Q: What does HSE06 give for MgC$_{2}$ (magnesium acetylide) (space group P4$_{2}$/mnm, No. 136) (+1.6% (001) biaxial strain)?
A: The computed minimum direct band gap is 4.074 eV, the median of the energy distribution of optical transitions is 8.355 eV, the ΔE vs. the undeformed cell is 4.301 meV atom⁻¹ and the mean in-plane stress (negative in compression) is 3.337 GPa.

Task: estimate the MS0 result for Mo$_{2}$GaC (space group P$\bar{6}$m2, No. 187) (sheared by +0.75% between the [1$\bar{1}$00] and [11$\bar{2}$0] axes).
Answer: computed bandgap energy 0.00 eV
Measurements on unstrained Mo2GaC (MAX phase, P63/mmc) find a band gap of 0 eV (a metal, no gap).

Q: What does r²SCAN give for WAg$_{2}$Co (space group Cmcm, No. 63) (remark: doubtful: it includes the strain energy of another functional's geometry)?
A: The E$_{f}$ is 0.75 eV/atom.

Q: What does HSE06 give for Ti4GaC2O (space group P-6m2)?
A: The E$_{f}$ is -1.40 eV/atom.